Relaxed structures from a DFT study of these cases:
- the reaction Ti(acnac)2* + Hacnac(g) → Ti(acnac)3* + H* (on O) (acnac = 4-iminopent-2-en-2-olate) at a top Ti atom (originally bonded to 5 O) on bare anatase TiO2(101)
- a top Ti atom (originally bonded to 5 O) carrying 2 acnac (the surface has 2 H on its O atoms; acnac = 4-iminopent-2-en-2-olate) on bare anatase TiO2(101)
- a top Ti atom (originally bonded to 5 O) carrying 3 acnac (the surface has 3 H on its O atoms; acnac = 4-iminopent-2-en-2-olate) on bare anatase TiO2(101)

They can include metastable forms and reference structures, such as a clean host or a free molecule. Learned potentials proposed many of the starting structures, and made any amorphous part.

A slab (C15H27N3O131Ti64), relaxed in r2SCAN+rVV10 with the first 48 atoms held:
240
Lattice="12.7285 0 0 -3.7716 12.1569 0 0 0 32.5" pbc="T T F"
O 11.499 0.903 6
O 6.255 2.423 6
O 1.01 3.942 6
O 8.494 5.462 6
O 3.249 6.982 6
O -1.995 8.501 6
O 5.488 10.021 6
O 0.244 11.54 6
O 8.688 0.63 6.66
O 3.443 2.15 6.66
O 10.927 3.67 6.66
O 5.682 5.189 6.66
O 0.438 6.709 6.66
O 7.922 8.229 6.66
O 2.677 9.748 6.66
O -2.568 11.268 6.66
Ti 2.732 0.33 6.878
Ti 10.216 1.849 6.878
Ti 4.971 3.369 6.878
Ti -0.273 4.889 6.878
Ti 7.211 6.408 6.878
Ti 1.966 7.928 6.878
Ti 9.45 9.448 6.878
Ti 4.205 10.967 6.878
Ti 12.449 0.203 7.408
O 1.151 1.494 7.402
Ti 7.205 1.722 7.408
O 8.635 3.014 7.402
Ti 1.96 3.242 7.408
O 3.39 4.533 7.402
Ti 9.444 4.762 7.408
O -1.854 6.053 7.402
Ti 4.199 6.281 7.408
O 5.63 7.573 7.402
Ti -1.045 7.801 7.408
O 0.385 9.092 7.402
Ti 6.439 9.32 7.408
O 7.869 10.612 7.402
Ti 1.194 10.84 7.408
O 2.624 12.132 7.402
O 10.98 1.286 8.378
O 5.735 2.806 8.378
O 0.491 4.326 8.378
O 7.974 5.845 8.378
O 2.73 7.365 8.378
O -2.515 8.884 8.378
O 4.969 10.404 8.378
O -0.276 11.924 8.378
O 7.549 1.469 9.45
O 2.302 2.991 9.447
O 9.789 4.511 9.449
O 4.539 6.031 9.449
O 6.78 9.071 9.445
O -3.709 12.106 9.444
O -0.694 7.545 9.462
O 1.542 10.583 9.462
Ti 11.388 0.987 10.321
Ti 6.134 2.507 10.32
Ti 0.898 4.03 10.321
Ti 8.378 5.55 10.321
Ti 3.129 7.074 10.32
Ti -2.091 8.575 10.318
Ti 5.366 10.107 10.319
Ti 0.152 11.603 10.316
O 4.701 1.222 10.378
O -0.547 2.747 10.378
O 6.937 4.264 10.377
O 1.696 5.783 10.387
O 9.181 7.302 10.378
O 3.932 8.824 10.388
O -1.307 10.335 10.38
O 6.171 11.864 10.381
O 2.371 0.592 10.917
O 9.859 2.115 10.931
O 4.612 3.632 10.922
O -0.629 5.152 10.937
O 6.853 6.673 10.919
O 1.61 8.188 10.95
O 9.093 9.71 10.922
O 3.849 11.231 10.941
Ti 8.431 0.823 10.983
Ti 3.183 2.324 10.978
Ti 10.669 3.861 10.984
Ti 5.425 5.378 10.977
Ti 0.187 6.892 11.03
Ti 7.672 8.424 10.972
Ti -2.819 11.455 10.976
Ti 2.426 9.934 11.052
O 12.249 0.36 11.84
O 6.994 1.879 11.846
O 1.751 3.396 11.846
O 9.231 4.917 11.846
O 3.989 6.44 11.849
O 6.228 9.472 11.841
O -1.253 7.948 11.855
O 0.976 10.997 11.853
O 3.526 2.087 12.94
O 5.764 5.132 12.94
O 8 8.163 12.94
O -2.484 11.203 12.945
O 8.772 0.582 12.954
O 11.011 3.619 12.95
O 0.527 6.636 12.997
O 2.753 9.692 12.987
Ti 12.594 0.103 13.802
Ti 7.322 1.627 13.801
Ti 2.093 3.149 13.796
Ti 9.569 4.674 13.807
Ti 4.308 6.198 13.794
Ti -0.886 7.686 13.809
Ti 6.561 9.237 13.79
Ti 1.362 10.702 13.819
O 5.914 0.325 13.864
O 0.671 1.851 13.871
O 8.146 3.373 13.872
O 2.897 4.89 13.888
O 10.387 6.411 13.878
O 5.151 7.927 13.911
O -0.098 9.437 13.873
O 7.383 10.98 13.854
O 11.071 1.226 14.39
Ti 4.379 1.425 14.448
O 5.821 2.736 14.408
O 0.582 4.25 14.44
Ti 6.614 4.499 14.446
O 8.06 5.785 14.425
Ti 8.867 7.555 14.449
O -2.427 8.82 14.404
O 5.069 10.352 14.416
O -0.198 11.856 14.401
Ti -0.865 2.977 14.461
O 2.82 7.287 14.468
Ti -1.618 10.568 14.459
Ti 5.862 12.102 14.46
Ti 1.394 5.996 14.598
Ti 3.655 9.036 14.638
O 2.987 2.485 15.338
O 10.451 4.011 15.346
O 5.195 5.52 15.332
O 7.472 8.617 15.336
O -3.035 11.597 15.346
O 8.203 0.964 15.358
O -0.049 7.064 15.383
O 2.161 10.109 15.391
O 4.786 1.129 16.403
O -0.496 2.651 16.408
O 6.989 4.207 16.41
O 9.262 7.283 16.419
O 4.015 8.84 16.445
O -1.208 10.263 16.42
O 6.298 11.866 16.416
O 1.72 5.692 16.515
H 5.592 7.624 16.757
O 6.29 7.118 17.226
Ti 8.523 0.739 17.349
Ti 3.321 2.224 17.322
Ti 5.474 5.25 17.338
O 1.904 0.927 17.358
O 9.338 2.496 17.388
Ti 10.774 3.764 17.366
O 4.111 3.989 17.388
O -1.169 5.515 17.378
Ti 0.31 6.782 17.368
Ti 7.83 8.372 17.355
O 1.142 8.508 17.438
Ti 2.673 9.739 17.354
O 8.607 10.091 17.407
Ti -2.63 11.347 17.372
O 3.401 11.553 17.458
Ti 5.529 0.542 17.908
Ti 0.291 2.119 17.901
Ti 7.761 3.658 17.9
Ti 10.031 6.686 17.904
Ti -0.403 9.703 17.912
Ti 7.079 11.371 17.92
O 7.065 1.816 18.119
O 1.808 3.271 18.102
O 9.288 4.865 18.138
O 3.975 6.332 18.093
O -1.196 7.893 18.148
O 1.066 10.929 18.101
O 12.385 0.304 18.208
Ti 2.452 5.098 18.202
H 3.895 7.276 18.329
H 5.451 9.381 18.275
O 6.41 9.548 18.258
O 9.524 0.078 18.809
O 4.276 1.554 18.778
O 11.741 3.065 18.783
O 6.467 4.633 18.769
O 8.675 7.603 18.777
O -1.711 10.65 18.797
O 1.119 6.06 18.884
O 3.402 9.068 18.94
H 3.979 3.776 19.885
N 3.279 4.488 20.094
H 5.649 8.42 20.205
H 4.463 11.482 20.241
Ti 3.105 9.14 20.744
N 3.591 11.203 20.692
H 8.306 1.435 20.813
H 6.677 2.155 20.887
H 7.702 8.477 20.865
O 1.291 9.879 20.907
O 2.485 7.344 20.994
N 5.155 8.83 20.991
H -1.194 10.831 20.988
C 6.726 0.038 21.25
C 7.343 1.407 21.324
C 2.85 4.372 21.316
H 3.669 2.394 21.511
H 7.879 10.101 21.54
C 0.858 10.938 21.523
C 7.459 9.107 21.721
C 1.738 6.602 21.755
H -0.035 7.755 21.774
C 1.648 12.034 21.786
C 1.916 5.252 21.939
C 5.978 9.23 21.932
C -0.589 10.92 21.895
C 3.351 3.221 22.148
H 4.967 0.725 22.279
H 7.491 1.676 22.373
H -0.876 11.824 22.43
C 0.648 7.309 22.502
H -0.799 10.046 22.516
H 7.947 8.713 22.613
H 4.204 3.551 22.748
H 1.331 4.815 22.739
O 3.246 9.372 22.742
H 2.584 2.875 22.84
H 0.096 6.629 23.147
H 1.069 8.13 23.087
C 5.52 9.791 23.144
C 4.186 9.784 23.511
H 6.256 10.133 23.859
H 3.02 11.042 24.757
C 3.749 10.236 24.871
H 3.239 9.415 25.379
H 4.582 10.578 25.482
